First-principles data

Formula	Space group	System	Theory	Remark	Result
GaBSbAs	Pmm2	-	PET-MAD-S 1.6 (machine-learned potential)	-	shear modulus (Hill average) 54.30 GPa; Young's modulus (Hill average) 132.3 GPa; Poisson's ratio (Hill average) 0.218; Vickers hardness (empirical estimate) 8.200 GPa; longitudinal speed of sound in a polycrystal 5.166 km/s; transverse speed of sound in a polycrystal 3.101 km/s
Ni12AlSb3	P4/mmm	-	r²SCAN	-	elastic constant C33 271.1 GPa; elastic constant C44 100.2 GPa; Poisson's ratio (Hill average) 0.308; longitudinal speed of sound in a polycrystal 5.702 km/s; transverse speed of sound in a polycrystal 3.002 km/s; elastic Debye temperature 434.7 K
As₆BiGa₄In₄Sb	Pm, monoclinic	-	PET-OMAD-S (machine-learned potential)	without LO-TO splitting	highest zone-center phonon frequency 237 cm⁻¹
Fe2CoNiB4	Pm	Pm order	PET-OMat-S (machine-learned potential)	-	volume 7.9 Å³ per atom
CoMoRh	P2₁/m, monoclinic	-	MACE-MPA-0 (machine-learned potential)	-	bulk modulus 254 GPa
Cr5Ga2C3	R-3m	-	r²SCAN	-	lattice constant a 2.870 Å; lattice constant c 44.13 Å; density 6.891 g/cm³; mean distance to the nearest neighbour 2.090 Å; shortest distance from C to its first shell of neighbours 1.929 Å; longest distance from C to its first shell of neighbours 2.053 Å
ordered Mg₀.₈Zn₀.₂S₀.₈Se₀.₂	R3m, rhombohedral	-	r²SCAN	-	calculated band gap 2.84 eV
ordered As₂Te₁.₅S₁.₅	Cm, monoclinic	(001) plane strained biaxially by +1.2%	HSE06+D3	-	volume 25.8 Å³ per atom